Simulation summary

RuCoPtCu (P4mm) / r2SCAN+rVV10 / density of states within about 0.2 eV of the Fermi level: 0.962 states/eV per atom / mean Fermi velocity: 3.405 10⁵ m/s / spin polarisation near the Fermi level: 15.14 % / largest spin moment on one atom: 1.773 μB
TaNbC2 (Pmma) / r2SCAN / density of states within about 0.2 eV of the Fermi level: 0.408 states/eV per atom